Calculated properties

VWBC (space group Pm, no. 6) / GGA-PBEsol (remark: doubtful: the cell and its end members may not have kept one structure) / energy of mixing from VWB2 and VWC2 in the Amm2 structure 227.9 meV/atom
V₂W₂BC₃ (space group Cm, no. 8) / PET-OMAD-S (machine-learned potential) (remark: doubtful: the cell and its end members may not have kept one structure) / energy of mixing from VWB2 and VWC2 in the Amm2 structure 271.1 meV/atom